First-principles data

PBEsol predicts that rhombohedral Ge2Si7C [R3m, rhombohedral] has an enthalpy of formation of 0.21 eV atom⁻¹.
PET-MAD-S 1.6 (machine-learned potential) predicts that VMoN2 [Pmm2] has a mean atomic volume of 9.3 Å³/atom.
r2SCAN+rVV10 gives rhombohedral Ti7Cr6 [R-3m, rhombohedral] a near-Fermi-level density of states (DOS, window half-width ≈ 0.4 eV) of 1.165 states/eV per atom.
LDA gives monoclinic AgAuN2O6 [P2, monoclinic] (at 4 gigapascals) (remark: doubtful) a hole eff. mass (directional harmonic avg.) of 2.513 m_0.
PBEsol predicts that InSnBi [Fddd] has a mean atomic volume of 28.7 Å³/atom.
HSE06 predicts that tetragonal AgSc4AlSe8 [P-42m, tetragonal] (+2.4% uniaxial strain parallel to [100]) has a calculated band gap E_g of 2.60 eV.
PBEsol gives orthorhombic Pd6CoAl2 [Fmmm, orthorhombic] (+2% equibiaxial strain in (001)) a mean atomic volume of 14.0 Å³/atom.
r2SCAN gives monoclinic ordered Ga0.625Al0.375As [Cm, monoclinic] (at 2 gigapascals) a mean atomic volume of 22.2 Å³/atom.
HSE06 gives orthorhombic Au2CdGeS4 [Pmn2_1, orthorhombic] (in the Ag2CdGeS4 lattice) an energy at which optical absorption first reaches 10 per micrometre of 3.232 eV, a reflectivity R(λ = 589 nm) of 23.08 %, a n(589 nm) of 2.849, a n(193 nm) of 2.215 and an extinction coefficient k at 193 nm of 1.573.
HSEsol predicts that rhombohedral MnBO3 [R-3c, rhombohedral] (in the YbBO3 lattice) has a calculated band gap E_g of 0.00 eV.
PBEsol+DMFT predicts that monoclinic V3SSe5 [Cm, monoclinic] has a max. long-lived d moment (PM state) of 0.564 Bohr magnetons, a max. instantaneous d moment of 1.867 Bohr magnetons and a quasiparticle mass enhancement 1/Z of 1.578.
HLE17 predicts that C6H15Cl3CuN2O [Pna21] has a maximum local spin moment of 0.503 Bohr magnetons.
LAK gives hexagonal CoCuBi3 [P6_3mc, hexagonal] (in the CoCuSn3 lattice) a near-Fermi-level density of states (DOS, window half-width ≈ 0.2 eV) of 0.547 states/eV per atom.
PBEsol+DMFT gives tetragonal Ni5LiP [P4/mmm, tetragonal] (+4.5% axial strain along [110] at fixed cross-section) a calculated band gap E_g of 0.00 eV.
r2SCAN gives VMnFeGa [F-43m] (+3.6% uniaxial strain along [111], other dimensions held) (remark: doubtful) a near-Fermi-level density of states (DOS, window half-width ≈ 0.2 eV) of 0.698 states/eV per atom, a Fermi velocity averaged over the Fermi surface of 2.420 10⁵ m/s, a DOS spin polarization near E_F of -24.62 %, a maximum local spin moment of 3.604 Bohr magnetons, an orbital magnetic moment μ_L of the most magnetic species of 0.013 Bohr magnetons and an E(ε) − E(0) of 12.33 meV/atom.
GW (G0W0@HSE06) predicts that rhombohedral In2Al3NP4 [R3m, rhombohedral] (in the Ga2Al3NP4 lattice) has a calculated band gap E_g of 0.87 eV.
r2SCAN gives orthorhombic In4P2BiSb [Pmm2, orthorhombic] (-1% uniaxial strain parallel to [100]) an E(ε) − E(0) of 0.707 meV/atom and a uniaxial stress (+ tensile, − compressive) of -0.716 GPa.
r2SCAN gives orthorhombic Fe2CoB2 [Immm, orthorhombic] (at 5 gigapascals) a calculated band gap E_g of 0.00 eV.
PET-MAD-S 1.6 (machine-learned potential) predicts that rhombohedral HgZn6S7 [R3m, rhombohedral] has a Hill shear modulus of 29.26 GPa, a VRH Young's modulus of 77.23 GPa, a c11 of 115.4 GPa, a c12 of 49.77 GPa, a c13 of 44.59 GPa and a c33 of 135.0 GPa.
evGW0@PBEsol gives rhombohedral Zn3InAlTe6 [R3, rhombohedral] a calculated band gap E_g of 2.10 eV.
r2SCAN+rVV10 gives trigonal SnW3Se5Te3 [P3m1, trigonal] (in the VW3Se5Te3 lattice) a calculated band gap E_g of 0.00 eV.
PET-OMat-S (machine-learned potential) gives tetragonal CrFe5In2 [I4/mmm, tetragonal] a mean atomic volume of 14.1 Å³/atom.
r2SCAN+D3(BJ) gives hexagonal Ta2WMoSe8 [P-6m2, hexagonal] a unit cell dimension a of 3.377 Å, a c of 25.92 Å, a volumetric mass density of 8.261 g/cm3 and a mean NN distance of 2.560 Å.
r2SCAN+SOC predicts that tetragonal RbBe4As3 [P4/mmm, tetragonal] (in the CsBe4As3 lattice) has an effective mass of electrons of 0.39 m_0.